Q: What does B3PW91 give for K2NiF4-type dicalcium silicate (+2.4% [110] uniaxial strain)?
A: The calculated band gap is 6.4 eV.

Q: What does r²SCAN give for monoclinic zinc molybdate (ZnMoO$_4$) (No. 14) (-1.5% biaxial strain in (001), no Poisson relaxation)?
A: The calculated band gap is 4.6 eV.
In experiments on unstrained ZnMoO4 (wolframite, P2/c), the band gap is 3.22 eV.

Task: estimate the PBEsol+DMFT result for MoB2 (Pmmn).
Answer: calculated band gap 0.0 eV
When MoB2 (hexagonal, P6/mmm) is measured, the band gap is 0 eV (metallic, no gap).

Q: What does HSE06+D3(BJ) give for monoclinic Y$_4$O$_4$IBr$_3$ (No. 8)?
A: The calculated band gap is 3.6 eV.

Task: estimate the evGW0@r2SCAN result for monoclinic AgZnGaS$_3$ (No. 8).
Answer: calculated band gap 2.1 eV

Q: What does SOGGA give for orthorhombic KIn$_2$ (No. 74)?
A: The calculated band gap is 0.0 eV.

Task: estimate the HISS+SOC result for tetragonal VAu$_3$Cu$_2$ (No. 123) (remark: not the ground state; doubtful).
Answer: calculated band gap 0.0 eV

Q: What does LAK give for monoclinic TiVC (No. 8)?
A: The calculated band gap is 0.0 eV.

Q: What does r2SCAN+D3(BJ) give for rhombohedral Na$_2$HfWO$_6$ (No. 148)?
A: The calculated band gap is 3.0 eV.

Task: estimate the r²SCAN result for chalcopyrite magnesium germanium phosphide (-1% equibiaxial strain in (100)).
Answer: calculated band gap 1.7 eV
Experiment gives unstrained MgGeP2 (sphalerite, F-43m) a band gap of 2.0 eV.

Task: estimate the HSE06+D3(BJ) result for monoclinic germanium ditelluride (GeTe$_2$) (No. 14) (keeping the SiTe$_2$ lattice).
Answer: calculated band gap 0.5 eV
When GeTe2 (cubic) is measured, the optical gap is 0.7 eV (film, annealed at 200 °C, crystallised, some Te-Te bonds, Tauc plot).

Q: What does HSE12s give for monoclinic Nb$_2$Se$_5$ (No. 15)?
A: The calculated band gap is 0.3 eV.